DFT results

| Compound | Symmetry | System | experiment | Theory | Remark | Result |
|---|---|---|---|---|---|---|
| Nb₂MoCo intermetallic | P4/mmm, no. 123 | - | - | r2SCAN | - | ΔE_f -0.11 eV atom⁻¹ |
| Al2Se3 | Imm2 | - | Al2Se3 (defect wurtzite, P63mc): band gap = 3.1 eV (300 K) | PBEsol | - | calculated E_g^dir 1.386 eV |
| CsCdCoH6 | P312 | at 3 GPa | - | DD-r2SCANH | - | calculated E_g^dir 4.885 eV |
| silver tricyanomethanide | Ima2, no. 46 | 6 GPa | - | MS1 | doubtful | m_h* (harmonic average over directions) 1.652 m_0 |
| Pb₆SSe₄Te | P3m1, no. 156 | ε_biax = +2.4% in the (0001) plane | - | N12 | - | E_strain 6.753 meV/atom; direction-averaged in-plane stress σ_ip (positive for tension) 1.588 GPa |
| yttrium titanium oxide Y₃TiO | Pm-3m, no. 221 | - | - | PBEsol | - | bulk modulus 75 GPa |
| gallium cobalt fluoride GaCoF₆ | R-3, no. 148 | uniaxial strain ε = +0.75% along [0001] | - | CHGNet 0.3.0 (machine-learned potential) | - | E_strain 0.094 meV/atom; uniaxial stress (tension positive) 0.292 GPa |
| Hf₃BN₂ | Immm, no. 71 | - | - | vdW-DF-cx | - | average DOS within approximately ±0.2 eV of the Fermi level 0.234 states/eV per atom |
| NaSeO₄ | P-1, no. 2 | - | - | WC | - | calculated E_g^dir 2.971 eV |
| niobium silver oxide Nb₂AgO₆ | P-1, no. 2 | - | - | PET-OMat-S (machine-learned potential) | - | average volume per atom 14.0 A^3/atom |
| Pb₅SnSe₃S₃ | P4/mmm, no. 123 | - | - | r2SCAN | - | ΔE_f -0.63 eV atom⁻¹ |
| RhCo₆Pt intermetallic | P4/mmm, no. 123 | under biaxial strain of -4.5% in the (100) plane, other dimensions fixed | - | PBEsol | - | average DOS within approximately ±0.2 eV of the Fermi level 1.357 states/eV per atom; spin polarisation near the Fermi level -24.13 %; max. atomic spin moment m_s 1.572 Bohr magnetons; direction-averaged in-plane stress σ_ip (positive for tension) -28.68 GPa |
| lead selenide | Pm-3m, no. 221 | 6 GPa | - | r2SCAN | - | average DOS within approximately ±0.2 eV of the Fermi level 0.336 states/eV per atom; average electron speed at the Fermi level 5.757 10⁵ m/s |
| titanium iron nitride Ti₇FeN₂ | Fm-3m, no. 225 | - | - | HSE06 | not the ground state; doubtful | lowest Γ-point phonon frequency excluding acoustic modes (imaginary reported as negative) 63.56 cm^-1 |
| Ti₇Ni₆ intermetallic | R-3m, no. 166 | - | - | SevenNet-l3i5 (machine-learned potential) | - | ΔE_f -0.38 eV atom⁻¹ |
| lutetium tantalate | I4₁/amd, no. 141 | - | - | PBEsol | - | lowest Γ-point phonon frequency excluding acoustic modes (imaginary reported as negative) 65.32 cm^-1; absorption edge at α = 10 μm⁻¹ 5.219 eV; R(589 nm) 13.70 %; real part of the complex refractive index at 589 nm 2.175; extinction coefficient at 589 nm 0.000; real part of the complex refractive index at 193 nm 2.622 |